r²SCAN gives PtSn2 [Pnnm] a Drude plasma frequency of 6.19 eV, a √⟨v_F²⟩ of 8.36 ×10⁵ m/s, a resistivity–mean free path product (ρλ) of 11.5 ×10⁻¹⁶ Ω m², a minimum plasma frequency of 5.78 eV, a ħω_p (max) of 6.66 eV and a ρλ along the most favorable axis of 10.2 ×10⁻¹⁶ Ω m².

r²SCAN gives PdRhSr₄ [C2/c] a Drude plasma frequency of 2.32 eV, a √⟨v_F²⟩ of 4.03 ×10⁵ m/s, a resistivity–mean free path product (ρλ) of 38.7 ×10⁻¹⁶ Ω m², a minimum plasma frequency of 1.78 eV, a ħω_p (max) of 3.06 eV and a ρλ along the most favorable axis of 23.6 ×10⁻¹⁶ Ω m².

r²SCAN gives Ca2MgZn4In3 [P-4m2] a Drude plasma frequency of 5.37 eV, a √⟨v_F²⟩ of 7.91 ×10⁵ m/s, a resistivity–mean free path product (ρλ) of 14.0 ×10⁻¹⁶ Ω m², a minimum plasma frequency of 4.86 eV, a ħω_p (max) of 5.61 eV and a ρλ along the most favorable axis of 12.5 ×10⁻¹⁶ Ω m².

r²SCAN predicts that Cd₆ZrSc [P-6m2] has a Drude plasma frequency of 3.61 eV, a √⟨v_F²⟩ of 5.20 ×10⁵ m/s, a resistivity–mean free path product (ρλ) of 21.3 ×10⁻¹⁶ Ω m², a minimum plasma frequency of 3.47 eV, a ħω_p (max) of 3.67 eV and a ρλ along the most favorable axis of 20.2 ×10⁻¹⁶ Ω m².

r²SCAN predicts that Cu₄ZrSc₅ [P4/mmm] has a Drude plasma frequency of 3.51 eV, a √⟨v_F²⟩ of 3.37 ×10⁵ m/s, a resistivity–mean free path product (ρλ) of 14.8 ×10⁻¹⁶ Ω m², a minimum plasma frequency of 2.32 eV, a ħω_p (max) of 3.98 eV and a ρλ along the most favorable axis of 12.0 ×10⁻¹⁶ Ω m².

r²SCAN predicts that AlIn₅La₆ [Immm] has a Drude plasma frequency of 2.83 eV, a √⟨v_F²⟩ of 4.84 ×10⁵ m/s, a resistivity–mean free path product (ρλ) of 35.6 ×10⁻¹⁶ Ω m², a minimum plasma frequency of 2.71 eV, a ħω_p (max) of 2.97 eV and a ρλ along the most favorable axis of 34.5 ×10⁻¹⁶ Ω m².

r²SCAN gives FeRhIr3B3 [Pmmm] a Drude plasma frequency of 4.41 eV, a √⟨v_F²⟩ of 5.01 ×10⁵ m/s, a resistivity–mean free path product (ρλ) of 13.5 ×10⁻¹⁶ Ω m², a minimum plasma frequency of 0.67 eV, a ħω_p (max) of 5.60 eV and a ρλ along the most favorable axis of 8.56 ×10⁻¹⁶ Ω m².

r²SCAN gives GaMn₄Ge₃ [R3] a Drude plasma frequency of 2.03 eV, a √⟨v_F²⟩ of 2.04 ×10⁵ m/s, a resistivity–mean free path product (ρλ) of 26.1 ×10⁻¹⁶ Ω m², a minimum plasma frequency of 1.95 eV, a ħω_p (max) of 2.07 eV and a ρλ along the most favorable axis of 25.6 ×10⁻¹⁶ Ω m².